First-principles data

A W atom (in F4W; bonded to 4 F, and to Ru of the surface) of the adsorbed product of the step WF5* → WF4* + F* (earlier: WF6 dissociates at its bond to F) on clean Ru(0001) surface (areal coverage of 0.99 per square nanometer) was studied in r²SCAN ΔSCF on r²SCAN+rVV10 geometries (remark: not checked against measurements; the product may have lower forms; less sure for a transition metal in a compound), where its W 4f7/2 binding energy shift relative to W bonded to 6 F in gas-phase WF6, with the work function of the adsorbate-free surface added equals -7.12 eV, its W 4f7/2 BE shift due to initial-state effects, relative to W with bonds to 6 F in WF6 vapor, with the adsorbate-free surface's WF added equals -2.87 eV and its core-hole screening part of ΔEB(W 4f7/2) relative to W coordinated by 6 F in WF6(g), with the adsorbate-free work function Φ added equals -4.25 eV.
A W atom (bonded to O and 4 Cl, and to 2 Ru of the surface) of intact adsorbed WOCl4 on bare RuAl(110) (coverage 1.00 per nm²) was studied in PBEsol ΔSCF on r²SCAN+rVV10 geometries (remark: not checked against measurements; at best metastable, as a reacted form is lower; less sure for a transition metal in a compound), where its ΔEB(W 4f7/2) with Φ of the adsorbate-free surface added, referenced to the W site bonded to O and 4 Cl in gaseous WOCl4 equals -4.84 eV.